formula & theory & remark & nearest-neighbour Ta_ads–N_surf distance [Å] & shortest adsorbate-surface Ta-Ta bond length [Å] & nearest-neighbour C_ads–Ta_surf distance [Å] & nearest-neighbour H_ads–Ta_surf distance [Å] & nearest-neighbour N_ads–Ta_surf distance [Å] & maximum Ta-C bond length within the adsorbate [Å] \\
\hline
TaCp2N adsorbed on N-terminated ε-TaN(10-11) & rev-vdW-DF2 & an adsorbate's ring lies on the surface, and has nearly left its metal & 1.99 & 2.91 & 2.33 & 2.21 & 2.05 & 2.55 \\